compound & system & method & remark & N 1s core-level shift referenced to N with 2 C neighbours and one Ta neighbour in Ta(NMe2)5 vapour, averaged over 5 such atoms [eV] \\
\hline
hydroxylated wz-ZnO(0001) (5.6 μ-OH nm⁻²) & N atom (in C8H24N4Ta; bonded to 2 C and Ta, and to Zn of the surface) of the adsorbed product of the step O-H* + Ta(NMe2)5 → O-Ta(NMe2)4* + HNMe2, adsorbate coverage of 0.92 per nm² & PBEsol ΔSCF on r2SCAN+rVV10 geometries & not checked against measurements; the slab has an unscreened polarization field; the product may have lower forms & -1.88 \\